formula & symmetry & case & experiment & theory & remark & result \\
\hline
CdSbTl & Pnma, orthorhombic & (010) surface, 4.9 Å thick & - & vdW-DF-C09 & - & CBM depth below vacuum 3.45 eV \\
SrMg2SnSi & I4mm & - & - & LDA & - & average volume per atom 24.1 Å3/atom \\
Cu$_{2}$GaZr & P6$_{3}$/mmc, hexagonal & Hf-on-Zr substitution, substitution level 1/8 & - & r²SCAN+SOC & - & ΔE$_{sub}$ 0.20 eV \\
KGeNO & Pca21 & - & - & HISS+SOC & - & calculated band gap 5.39 eV \\
CdCu$_{2}$SSnTe$_{3}$ & Cm, monoclinic & Se-on-Te substitution (site 2 of 2), substitution level 1/12 & - & HSE06 & - & calculated ε(lowest unoccupied) − ε(highest occupied) 0.770 eV \\
YZrAs & P4/nmm & - & - & PET-OMAD-S (machine-learned potential) & without LO-TO splitting & top zone-centre optical mode 262 cm-1 \\
Hf$_{4}$IrPd & P4/mcc, tetragonal & Ni-on-Pd substitution, substitution level 1/4 & - & TM & - & density of electronic states g(E) within roughly 0.4 eV on either side of the Fermi level 1.108 states/eV per atom \\
Ba2TiRuO6 & Cmmm & Cs substituting for Ba, 1 in 6 & - & r2SCAN & - & density of electronic states g(E) within roughly 0.4 eV on either side of the Fermi level 0.171 states/eV per atom; degree of spin polarisation around E$_{F}$ -54.83 %; total magnetic moment per cell 7.125 μB; highest spin magnetic moment among all atomic sites 1.276 μB \\
Al$_{3}$Au$_{4}$ & Fmmm, orthorhombic & - & - & PBEsol & - & average volume per atom 16.2 Å3/atom \\
O$_{2}$Si & P6$_{3}$22, hexagonal & Pb-on-Si substitution, substitution level 1/12 & undoped O2Si (phase not stated): band gap 9.0 eV (300 K) & DD-RSH-CAM & - & calculated maximum bandgap in the neighbourhood of the Fermi energy 8.220 eV; calculated ε(lowest unoccupied) − ε(highest occupied) 8.220 eV \\
Fe$_{4}$GaZn & C2/m, monoclinic & (110) surface, 10.5 Å thick & - & HSE06 & - & calculated band gap 0.00 eV \\
AgGaZn$_{2}$ & R3m, rhombohedral & (11-20) surface, 5.8 Å thick & - & PBEsol & - & density of electronic states g(E) within roughly 0.2 eV on either side of the Fermi level 0.272 states/eV per atom \\